Simulation summary

FeRh$_{5}$Ga$_{4}$ (110) (P4/mmm, no. 123), 8.4 Å thick film by DFT-HSE06 → work function Φ 4.8 eV
Hf$_{2}$PtS$_{3}$Se$_{3}$, bismuth replacing selenium (site 1 of 3) in a sheet, substitution level 1/9 by DFT-HSE06 (remark: doubtful) → work function Φ 5.0 eV
PtAl$_{4}$Ge, (101)-cut slab, around 14 Å in thickness, indices relative to the ordered structure's axes, outermost Al exchanged for In by DFT-r2SCAN → work function Φ 4.2 eV
Heusler ScCu$_{2}$Ga (110), 8.6 Å thick film by DFT-PBEsol → work function Φ 3.9 eV